Calculated properties

Q: What does r2SCAN meta-GGA give for TmWO4Cl (P-1, no. 2)?
A: The distance to the next valence band is 0.13 eV.

Task: estimate the r2SCAN meta-GGA result for BaPbTeO6 (P312, no. 149).
Answer: distance to the next valence band 0.00 eV

Task: estimate the r²SCAN+rVV10 result for rubidium terbium erbium selenide (Rb2TbErSe4) (P2/m, no. 10).
Answer: distance to the next valence band 0.00 eV

Q: What does r²SCAN+rVV10 give for cesium silver antimonide (Cs2AgSb) (Cmcm, no. 63)?
A: The distance to the next valence band is 0.21 eV.

Q: What does r²SCAN+rVV10 give for C9H7FeO4 (P-1)?
A: The distance to the next valence band is 0.46 eV.

Task: estimate the r2SCAN meta-GGA result for AuSbO4 (Cc, no. 9).
Answer: distance to the next valence band 0.17 eV

Task: estimate the r2SCAN meta-GGA result for potassium magnesium hydride (K3Mg2H7) (I4/mmm, no. 139).
Answer: distance to the next valence band 0.16 eV

Q: What does r2SCAN meta-GGA give for sodium niobium sulfide (Na3NbS4) (Fdd2, no. 43)?
A: The distance to the next valence band is 0.00 eV.

Q: What does r²SCAN+rVV10 give for AgBSe2 (P-1)?
A: The distance to the next valence band is 0.53 eV.

Q: What does r²SCAN+rVV10 give for C12H10N4 (P2_1/c, no. 14)?
A: The distance to the next valence band is 0.00 eV.

Q: What does r²SCAN+rVV10 give for C6H4CdN6O8Pb2 (C2/c, no. 15)?
A: The distance to the next valence band is 0.00 eV.

Q: What does r2SCAN meta-GGA give for dysprosium oxide (Dy2O3) (P-3m1, no. 164)?
A: The distance to the next valence band is 0.39 eV.

Task: estimate the r²SCAN+rVV10 result for C14H13BrN2O2S (P-1).
Answer: distance to the next valence band 0.21 eV

Task: estimate the r2SCAN meta-GGA result for columbite-type ZnV2O6.
Answer: distance to the next valence band 0.00 eV

Task: estimate the r²SCAN+rVV10 result for RbSb3Se5 (P2_1/c, no. 14).
Answer: distance to the next valence band 0.00 eV

Q: What does r²SCAN+rVV10 give for C11H8Cl2N2OS (P-1, no. 2)?
A: The distance to the next valence band is 0.06 eV.

Task: estimate the r2SCAN meta-GGA result for β-Li5AlO4.
Answer: distance to the next valence band 0.00 eV

Q: What does r2SCAN meta-GGA give for Rh2O3(III)-type In2O3?
A: The distance to the next valence band is 0.00 eV.

Task: estimate the r2SCAN meta-GGA result for cesium rubidium magnesium fluoride (Cs3Rb3MgF8) (R-3m, no. 166).
Answer: distance to the next valence band 0.00 eV

Q: What does r²SCAN+rVV10 give for K2PdBr4F2 (C2/m)?
A: The distance to the next valence band is 0.43 eV.

Task: estimate the r2SCAN meta-GGA result for rubidium barium rhenium nitride (RbBa2ReN4) (Pmn2_1, no. 31).
Answer: distance to the next valence band 0.00 eV

Task: estimate the r2SCAN meta-GGA result for monoclinic Ba2TiO4.
Answer: distance to the next valence band 0.03 eV

Task: estimate the r²SCAN+rVV10 result for Ba3LaLuS6 (R-3c).
Answer: distance to the next valence band 0.00 eV

Task: estimate the r2SCAN meta-GGA result for rubidium magnesium uranium oxide (Rb4MgU3O12) (Im-3m, no. 229).
Answer: distance to the next valence band 0.00 eV